Calculated properties

At the LDA level, a neutral vacant Y site (Va_Y) (3-fold site) in Ni2Y5As in Fmmm (calculated in a cell of 32 atoms) shows a density of states within about 0.4 eV of the Fermi level of 0.907 states/eV per atom.
At the HSE06 level, Al substituting for Ga in Hf4AuGaN2 in P-6m2 (1 in 4) shows a density of states within about 0.4 eV of the Fermi level of 0.264 states/eV per atom.
According to HSE06, neutral In on the Ti site (In_Ti) (site 4 of 4) in BiInTi6 in Amm2 (calculated in a cell of 32 atoms) has a density of states within about 0.4 eV of the Fermi level of 0.759 states/eV per atom.
According to PBEsol, Ni3Co3WTa in Amm2 has a density of states within about 0.4 eV of the Fermi level of 0.697 states/eV per atom.
At the MS-B86bl level, a neutral Pt vacancy (next to 4 Mg, 4 Pt and 4 Zr) in Mg2ZrPt3 in P4/mmm (24-atom cell) shows a density of states within about 0.4 eV of the Fermi level of 0.517 states/eV per atom.
According to PBEsol, substitutional Pb on the Sn site (Pb_Sn) (site 3 of 3) in Sn4Pd in C2/m (1/24 substitution) has a density of states within about 0.4 eV of the Fermi level of 0.459 states/eV per atom.
According to PBEsol, substitutional Y on the Sr site (Y_Sr) in Ag2Mg6Sr in P4/mmm (1/4 substitution) has a density of states within about 0.4 eV of the Fermi level of 0.441 states/eV per atom.
According to LDA, a neutral Y self-interstitial (Y_i) in Ag4Y3Ca in P4/mmm (calculated in a cell of 32 atoms) has a density of states within about 0.4 eV of the Fermi level of 0.745 states/eV per atom.
At the LDA level, ordered Ba0.5Ca1.5SnSb2 in C2 shows a density of states within about 0.4 eV of the Fermi level of 0.411 states/eV per atom.
At the PBEsol level, a neutral vacant Ti site (Va_Ti) (15-fold site) in ZnTi10Sb5 in C2 (calculated in a cell of 32 atoms) (remark: doubtful: the average over energy may be far from the value at the Fermi level itself, and can even change the other way) shows a density of states within about 0.4 eV of the Fermi level of 0.957 states/eV per atom.
At the HISS level, Pb substituting for Ga in TiCoPdGa in I-4m2 (1 in 8) shows a density of states within about 0.4 eV of the Fermi level of 0.302 states/eV per atom.
At the r2SCAN level, neutral Pt on the Ga site (Pt_Ga) in SnGaPt4 in P4/mmm (calculated in a cell of 24 atoms) shows a density of states within about 0.4 eV of the Fermi level of 0.466 states/eV per atom.
According to optB86b-vdW, Zr5Ru in P4/mmm has a density of states within about 0.4 eV of the Fermi level of 1.156 states/eV per atom.
According to AM05, substitutional S on the O site (S_O) (3-fold site) in BiY6O12 in R-3 (S doping level: 4.17%) has a density of states within about 0.4 eV of the Fermi level of 0.009 states/eV per atom.
According to LDA, ordered PdSe0.25S1.75 in P3m1 has a density of states within about 0.4 eV of the Fermi level of 0.350 states/eV per atom.
At the PBEsol level, ordered Sr0.5Ca0.5CuP in P-3m1 (remark: doubtful: the average over energy may be far from the value at the Fermi level itself, and can even change the other way) shows a density of states within about 0.4 eV of the Fermi level of 0.182 states/eV per atom.
At the PBEsol level, substitutional B on the Al site (B_Al) in Al2CuO4 spinel (1/16 substitution) shows a density of states within about 0.4 eV of the Fermi level of 0.441 states/eV per atom, a spin polarisation near the Fermi level of -70.92 %, a net spin moment of the cell of 8 μB and a largest spin moment on one atom of 0.673 μB.
According to MS-PBEl, Mo3Al8 in C2/m has a density of states within about 0.4 eV of the Fermi level of 0.170 states/eV per atom.
According to rVV10, substitutional Sb on the Ta site (Sb_Ta) (next to 3 Se and 3 Te) in WTaSe3Te in P3m1 (1/8 substitution) (remark: doubtful: the cells may differ in a second way, such as a distortion that only some of them made, so their differences needn't come from the stated change) has a density of states within about 0.4 eV of the Fermi level of 0.386 states/eV per atom.
According to HSE06, substitutional Ni on the Al site (Ni_Al) in B20 AlPd (1/16 substitution) has a density of states within about 0.4 eV of the Fermi level of 0.315 states/eV per atom.
According to OFR2, Sc8C4Sb2AsP in Imm2 has a density of states within about 0.4 eV of the Fermi level of 0.271 states/eV per atom.
At the PBEsol level, substitutional Bi on the Sb site (Bi_Sb) (4-fold site) in Ni4Y2GeSb3 in P-4m2 (1/12 substitution) shows a density of states within about 0.4 eV of the Fermi level of 0.485 states/eV per atom.
According to r2SCAN, AlCu6Co in P4/mmm has a density of states within about 0.4 eV of the Fermi level of 0.351 states/eV per atom and a largest spin moment on one atom of 1.884 μB.
According to LDA, Pd2Ti in I4/mmm has a density of states within about 0.4 eV of the Fermi level of 0.660 states/eV per atom.